First-principles data

MACE-MPA-0 (machine-learned potential) gives BiSn₂AgNi₃ in No. 8 a bulk modulus K of 86 GPa.
r2SCAN meta-GGA predicts that Ga₂Cu₃Ag₃ in No. 47 has a bulk modulus K of 118 GPa.
DFT (PBEsol) predicts that Sr2Mo2NO5 in P4/mmm has a bulk modulus K of 204 GPa.
HSE06 hybrid DFT gives Cu₂Rh₃Ba in No. 191 a bulk modulus K of 121 GPa.